Formula, Space group, Functional, Calculated bandgap energy [eV]
LaW2Al4, #139, TPSS, 0.00
PbSc2SnO6, #146, HISS, 4.12